DFT results

Within DFT (PBEsol), Pd7Al [I4/mmm] (+1.6% biaxial strain in the (001) plane) (remark: doubtful) is found to have a strain-induced change in total energy of 3.501 meV atom⁻¹.
Within DFT (PBEsol), ScPt₂Ga₇ [I4/mmm, No. 139] (+2.4% (110) biaxial strain) (remark: doubtful) is found to have a strain-induced change in total energy of 8.635 meV atom⁻¹.
A sheet of NbSe2Cl2 (-1% uniaxial strain in its plane, at right angles to a shortest lattice vector) was studied in r2SCAN meta-GGA, where its strain-induced change in total energy equals 0.737 meV atom⁻¹ and its uniaxial membrane stress (negative in compression) equals -0.563 N/m.
Within DFT (PBEsol), NaSrSb [P6₃/mmc, No. 194] ([11̄00] axis strained by +1%, remaining dimensions unchanged) is found to have a strain-induced change in total energy of 0.412 meV atom⁻¹ and a uniaxial stress (+ tensile, − compressive) of 0.459 GPa.
Within MACE-MPA-0 (machine-learned potential), 27H-SiC [P3m1] (+0.5% biaxial strain in the (0001) plane) is found to have a strain-induced change in total energy of 0.940 meV atom⁻¹ and a mean in-plane stress σ∥ (positive = tensile) of 2.832 GPa.
Ti₂GaC MAX phase [P6₃/mmc, No. 194] (+3% (112̄0) biaxial strain) was studied in SevenNet-0 (machine-learned potential), where its strain-induced change in total energy equals 18.50 meV atom⁻¹ and its mean in-plane stress σ∥ (positive = tensile) equals 6.899 GPa.
Within PET-OMat-S (machine-learned potential), orthorhombic Bi2Se3 [Pnma] (+1.5% uniaxial strain along [010]) is found to have a strain-induced change in total energy of 1.070 meV atom⁻¹ and a uniaxial stress (+ tensile, − compressive) of 0.729 GPa.
Within CHGNet 0.3.0+D3(BJ) (machine-learned potential), FeSi₂ [Cmce, No. 64] (-3% (010) biaxial strain) is found to have a strain-induced change in total energy of 15.30 meV atom⁻¹ and a mean in-plane stress σ∥ (positive = tensile) of -7.228 GPa.
Sc4ZrAg [P4/mmm] (+2.4% biaxial strain in the (001) plane, other dimensions held) was studied in MACE-MPA-0 (machine-learned potential), where its strain-induced change in total energy equals 9.993 meV atom⁻¹ and its mean in-plane stress σ∥ (positive = tensile) equals 2.845 GPa.
Within r2SCAN meta-GGA, Ti₂N₂S [Cmc2₁, No. 36] (ε_[001] = -2%, uniaxial) is found to have a strain-induced change in total energy of 1.735 meV atom⁻¹ and a uniaxial stress (+ tensile, − compressive) of -1.468 GPa.
dhcp Al [P6₃/mmc, No. 194] (+0.75% (0001) biaxial strain) was studied in EAM (force field), where its strain-induced change in total energy equals 0.684 meV atom⁻¹ and its mean in-plane stress σ∥ (positive = tensile) equals 0.873 GPa.
Within r2SCAN meta-GGA, Sr₃Sb₂O₈ [R3̄m, No. 166] (-1% (0001) biaxial strain) is found to have a strain-induced change in total energy of 1.451 meV atom⁻¹ and a mean in-plane stress σ∥ (positive = tensile) of -1.272 GPa.
Within Stillinger-Weber (force field), Cd₆S₂SeTe₃ [Cm, No. 8] (-2% (001) biaxial strain) is found to have a strain-induced change in total energy of 6.338 meV atom⁻¹ and a mean in-plane stress σ∥ (positive = tensile) of -1.719 GPa.
cubic antiperovskite Ba₃SnO (ε_[001] = +3%, uniaxial) was studied in WC, where its strain-induced change in total energy equals 5.783 meV atom⁻¹ and its uniaxial stress (+ tensile, − compressive) equals 1.892 GPa.
Within SevenNet-0 (machine-learned potential), MgCdHg₂Se₄ [I4̄2m, No. 121] ((110) in-plane biaxial strain of +3%, no out-of-plane cell relaxation) is found to have a strain-induced change in total energy of 15.34 meV atom⁻¹ and a mean in-plane stress σ∥ (positive = tensile) of 2.602 GPa.
Within PET-OMAD-S (machine-learned potential), SrTa₂O₆ [P4/mmm, No. 123] ((001) in-plane biaxial strain of +2%, no out-of-plane cell relaxation) is found to have a strain-induced change in total energy of 15.79 meV atom⁻¹ and a mean in-plane stress σ∥ (positive = tensile) of 8.846 GPa.
GeSiO₄ [P4̄2₁m, No. 113] (-1.6% (100) biaxial strain) was studied in rigid-ion Morse (force field), where its strain-induced change in total energy equals 8.470 meV atom⁻¹ and its mean in-plane stress σ∥ (positive = tensile) equals -9.711 GPa.
Mg₂ZnAs₂ [Ibam, No. 72] (ε_[001] = +3%, uniaxial) was studied in TM, where its strain-induced change in total energy equals 2.880 meV atom⁻¹ and its uniaxial stress (+ tensile, − compressive) equals 1.642 GPa.
kesterite Ag₂ZnSiS₄ (-4.5% (001) biaxial strain) was studied in DFT (PBEsol), where its strain-induced change in total energy equals 19.54 meV atom⁻¹ and its mean in-plane stress σ∥ (positive = tensile) equals -3.504 GPa.
La₂InO₂ [I4/mmm, No. 139] (+0.8% (001) biaxial strain) was studied in r2SCAN+SOC, where its strain-induced change in total energy equals 1.546 meV atom⁻¹ and its mean in-plane stress σ∥ (positive = tensile) equals 0.565 GPa.
Within EAM (force field), Ag₄Al₃ [I4mm, No. 107] (+2.4% (001) biaxial strain) is found to have a strain-induced change in total energy of 4.611 meV atom⁻¹ and a mean in-plane stress σ∥ (positive = tensile) of 1.653 GPa.
Within DFT (PBEsol), Ni₄AgPdSn₈ [C2/m, No. 12] (-3% (001) biaxial strain) (remark: doubtful) is found to have a strain-induced change in total energy of 19.09 meV atom⁻¹.
Ca₆SnSiO₂ [P4/mmm, No. 123] ((110) in-plane biaxial strain of +2.4%, no out-of-plane cell relaxation) was studied in SevenNet-l3i5 (machine-learned potential), where its strain-induced change in total energy equals 10.02 meV atom⁻¹ and its mean in-plane stress σ∥ (positive = tensile) equals 2.831 GPa.
Within r2SCAN meta-GGA, t-LaVO₄ (ε_[100] = -2%, uniaxial) is found to have a strain-induced change in total energy of 3.805 meV atom⁻¹ and a uniaxial stress (+ tensile, − compressive) of -3.870 GPa.